DFT results

At the MACE-MPA-0+D3(BJ) (machine-learned potential) level, Hf2SnSiO8 (Pm) (remark: doubtful: the cell and its end members may not have kept one structure) shows an energy relative to the composition-weighted average of HfSnO4 and HfSiO4 in their Pmn21 forms of 28.69 meV per atom.